Computed values

DD-PBE0 on HSE06 geometries run on monoclinic HfO2, arsenic dopant on a hafnium site (As(Hf)), charge -2, spin 1/2, about C1 symmetry, nucleus: O with 3 Hf at 2.05 to 2.14 Å, 2.37 Å from the atom with the most spin (remark: this charge is never the stable one) finished: isotropic ¹⁷O hyperfine coupling a = -26.2 MHz, axial ¹⁷O hyperfine coupling b (A∥ = a + 2b) = -5.27 MHz, quadrupole coupling eQVzz/h of ¹⁷O = 0.84 MHz, net spin on the atom (in its Voronoi cell) = 0.045 electrons
r²SCAN on HSE06 geometries run on quartz (SiO2) (#154), aluminum–copper complex (Al(Si)–Cu(i)), charge +1, spin 1/2, about C1 symmetry, nucleus: O with 2 Si at 1.63 to 1.66 Å, 2.4 Å from the atom with the most spin (remark: in a test radical the isotropic part was over 25% off the all-electron value) finished: isotropic ¹⁷O hyperfine coupling a = -11.0 MHz, axial ¹⁷O hyperfine coupling b (A∥ = a + 2b) = -4.44 MHz